We ran PBEsol on r2SCAN geometries on amorphous Zr41Si11N48 with one added Pd atom (relaxed from the largest voids, site-averaged) (remark: not checked against measurements; a learned potential made the glass) and found that its dissolution energy relative to bulk Pd is -0.25 eV.

We ran optB86b-vdW on r2SCAN geometries on Zn on C's site in ZrC (space group Fm-3m) (remark: not checked against measurements) and found that its solution energy of Zn relative to bulk Zn and diamond is 3.08 eV.

We ran PBEsol on r2SCAN geometries on Nb-site Cd in NbSi2 (space group P6222, hexagonal) (remark: not checked against measurements) and found that its Cd impurity formation energy, referenced to bulk Cd and bulk Nb is 4.25 eV.

We ran PBE0-D3(BJ) on r2SCAN+rVV10 geometries on one triplet O2 molecule in amorphous Y2Si2O7 (at one cell's lowest site, centred 2.59 Å from the nearest atom of the undisturbed glass, closest contact O to O 2.69 Å) (remark: not checked against measurements; a learned potential made the glass; the search can miss sites where the gas takes an electron or reacts) and found that its dissolution energy (referenced to the free gas, negative if favorable) is 0.22 eV.

When one Sr interstitial in carbon-doped oxide (SiCOH) with a methyl-to-Si ratio of 1/3 (charge +1, Fermi level at the gap centre, ⟨lowest-energy site⟩ averaged over the simulation cells) is calculated with r2SCAN+rVV10 on r2SCAN geometries (remark: not checked against measurements; the glass is a bond-switching model), the dissolution energy relative to bulk Sr is -0.81 eV and the solution energy (atomic Sr reference) is -2.79 eV.

We ran optB86b-vdW on r2SCAN geometries on Al-site Be in Ti2AlC (space group P63/mmc, hexagonal) (remark: not checked against measurements) and found that its Be impurity formation energy, referenced to bulk Be and bulk Al is 1.60 eV.

We ran r²SCAN on Os-site Zr in OsAl (space group Pm-3m, cubic) (remark: not checked against measurements) and found that its Zr impurity formation energy, referenced to bulk Zr and bulk Os is 0.22 eV.

When Sb on Hf's site in HfC (space group Fm-3m) (rich limits set by the pure elements or spontaneous vacancies, ignoring other compounds) is calculated with optB86b-vdW on r2SCAN geometries (remark: not checked against measurements), the Sb impurity formation energy in the Hf-rich limit, referenced to bulk Sb is 6.17 eV and the Sb impurity formation energy in the C-rich limit, referenced to bulk Sb is 4.75 eV.

We ran r²SCAN on Mg on Zr's site in ZrB2 (space group P6/mmm) (rich limits set by the pure elements or spontaneous vacancies, ignoring other compounds) (remark: not checked against measurements; may not be converged with the cell's size) and found that its Mg impurity formation energy in the Zr-rich limit, referenced to bulk Mg is 2.71 eV and its Mg impurity formation energy in the B-rich limit, referenced to bulk Mg is -0.49 eV.

When S bound to the Pt vacancy in PtAl2 (space group Fm-3m, cubic) (S uptake from H2S with H2 evolution, at a site bordered by 8 Al, counting the cost of creating the vacancy by moving one Pt to its elemental phase) is calculated with PBEsol on rescaled r2SCAN geometries (remark: not checked against measurements), the E_sol (no ZPE) is 1.22 eV and the zero-point-corrected dissolution energy (zero-point term from r²SCAN) is 1.11 eV.

We ran PBEsol on r2SCAN geometries on Al-site Cd in ScAl (space group Pm-3m, cubic) (remark: not checked against measurements) and found that its Cd impurity formation energy, referenced to bulk Cd and bulk Al is 0.31 eV.

When N-site Pt in Nb4N3 (space group I4/mmm, tetragonal) (lowest of the nonequivalent sites, elemental-reference or zero-vacancy-energy bounds for the rich limits, equilibrium with other compounds disregarded) is calculated with r²SCAN (remark: not checked against measurements), the Pt impurity formation energy in the Nb-rich limit, referenced to bulk Pt is 4.08 eV and the Pt impurity formation energy in the N-rich limit, referenced to bulk Pt is 6.26 eV.

We ran PBEsol on r2SCAN geometries on one Ni atom inserted into a silicon-rich a-SiN:H network containing 13% hydrogen (for q = 0, averaged over cells with only the lowest-energy site of each counted) (remark: not checked against measurements; the glass is a bond-switching model; the glass settled further in some cells) and found that its dissolution energy relative to bulk Ni is 0.55 eV and its solution energy (atomic Ni reference) is -4.91 eV.

We ran RPBE on r2SCAN geometries on Ti-site Os in TiN (space group Fm-3m, cubic) (remark: not checked against measurements) and found that its Os impurity formation energy, referenced to bulk Os and bulk Ti is 5.65 eV.

When Si-site Au in IrSi (space group Pnma, orthorhombic) (chemical potentials bounded by the elemental phases or spontaneous vacancy formation, competing compounds not considered) is calculated with optB86b-vdW on r2SCAN geometries (remark: not checked against measurements), the Au impurity formation energy in the Ir-rich limit, referenced to bulk Au is 1.91 eV and the Au impurity formation energy in the Si-rich limit, referenced to bulk Au is 3.20 eV.

When one He atom in glassy GeO2 (lowest-energy site in one cell, centered 3.1 Å from the nearest atom of the pristine glass, shortest contact He–O 3.09 Å) is calculated with r2SCAN+rVV10 (remark: not checked against measurements; a learned potential made the glass), the dissolution energy (referenced to the free gas, negative if favorable) is -0.03 eV and the zero-point vibrational energy (ZPVE) correction to the solution energy is 0.01 eV.

When Ga at an interstitial site in IrO2 (space group P42/mnm, tetragonal) is calculated with PBEsol on r2SCAN geometries (remark: not checked against measurements), the dissolution energy of Ga, referenced to bulk Ga is 2.45 eV.

We ran PBEsol on r2SCAN geometries on Be at an interstitial site in Ta5N6 (space group P63/mcm, hexagonal) (remark: not checked against measurements) and found that its dissolution energy of Be, referenced to bulk Be is 0.98 eV.

When Pd at an interstitial site in MoN (space group Pnma, orthorhombic) is calculated with r²SCAN (remark: not checked against measurements; the perfect host can distort, which makes this less sure; it pushes an atom of N off its site), the dissolution energy of Pd, referenced to bulk Pd is 8.09 eV.

We ran r²SCAN on Ti-site Sn in TiC (space group Fm-3m, cubic) (remark: not checked against measurements) and found that its Sn impurity formation energy, referenced to bulk Sn and bulk Ti is 6.52 eV.

When one H2O molecule in glassy GeSe2 (lowest-energy site in one cell, centered 3.13 Å from the nearest atom of the pristine glass, shortest contact H–Se 2.61 Å) is calculated with r2SCAN+rVV10 (remark: not checked against measurements; a learned potential made the glass), the dissolution energy (referenced to the free gas, negative if favorable) is -0.54 eV and the zero-point vibrational energy (ZPVE) correction to the solution energy is 0.05 eV.

We ran RPBE on rescaled r2SCAN geometries on Cl bound to the Ta vacancy in Ta2AlC (space group P63/mmc, hexagonal) (Cl coordinated by 3 Al and 1 Ta, vacancy formation energy included, Cl referenced to Cl2 gas and removed Ta to elemental Ta) (remark: not checked against measurements) and found that its E_sol (no ZPE) is 4.00 eV and its zero-point-corrected dissolution energy (zero-point term from r²SCAN) is 4.03 eV.

We ran optB86b-vdW on r2SCAN geometries on interstitial Rh in TaC (space group Fm-3m) (remark: not checked against measurements) and found that its dissolution energy of Rh, referenced to bulk Rh is 8.23 eV.

We ran optB86b-vdW on r2SCAN geometries on P-site Au in MoP (space group P-6m2, hexagonal) (remark: not checked against measurements) and found that its Au impurity formation energy, referenced to bulk Au and bulk P is 3.42 eV.